Calculations on ordered ZnS0.2Te0.8 (R3m) (+2.25% [11-20]/[0001] shear strain) with Stillinger-Weber (force field) yield an elastic strain energy of 0.972 meV atom⁻¹ and a shearing stress of 0.520 GPa. Calculations on antiperovskite Sr3NSb (Pm-3m) (-1% biaxial strain parallel to (001)) with GAM yield an elastic strain energy of 2.364 meV atom⁻¹ and a ⟨σ_∥⟩ (tension positive) of -0.971 GPa. Calculations on In2Au (Fm-3m) (+1% biaxial strain parallel to (110)) with MACE-MPA-0 (machine-learned potential) yield an elastic strain energy of 1.052 meV atom⁻¹ and a ⟨σ_∥⟩ (tension positive) of 0.668 GPa. Calculations on NbLaBa2O6 (R-3) (ε_biax = +1.6% in the (0001) plane, all other strains zero) with MACE-MPA-0 (machine-learned potential) yield an elastic strain energy of 7.252 meV atom⁻¹ and a ⟨σ_∥⟩ (tension positive) of 4.174 GPa. With GFN1-xTB (tight binding), we obtain for Ti6O (P-31m) (+2% axial strain in the [11-20] direction) an elastic strain energy of 3.413 meV atom⁻¹ and a uniaxial stress (tension positive) of 3.056 GPa. Calculations on ZnHgSSe (R3m) (-1.5% biaxial strain parallel to (0001)) with DFT-LDA yield an elastic strain energy of 3.445 meV atom⁻¹ and a ⟨σ_∥⟩ (tension positive) of -1.599 GPa. Calculations on chalcopyrite BeGeN2 (ε_biax = +2.4% in the (001) plane, all other strains zero) with TM yield an elastic strain energy of 13.13 meV atom⁻¹ and a ⟨σ_∥⟩ (tension positive) of 9.643 GPa. With PET-OMAD-S (machine-learned potential), we obtain for BaY2O4 (Fd-3m) (+1.5% biaxial strain in the (110) plane) an elastic strain energy of 2.874 meV atom⁻¹ and a ⟨σ_∥⟩ (tension positive) of 2.187 GPa.